First-principles data

r2SCAN+rVV10 predicts that a surface Ti atom (bonded to 8 Si, and to Cl of the adsorbate; 0.1 Å above the adsorbate-free surface's top heavy atom; one of 3 alike) beside intact adsorbed BCl3 on clean C54-TiSi2(001) (adsorbed at a surface density of 0.64 × 10¹⁴ per cm²) (remark: the thin slab distorts; the surface is metastable, as it has a lower form) has a shortest Ti–Si bond length of 2.60 Å, a d_max(Ti–Si) of 2.90 Å and a surface–adsorbate Ti–Cl bond length of 2.61 Å.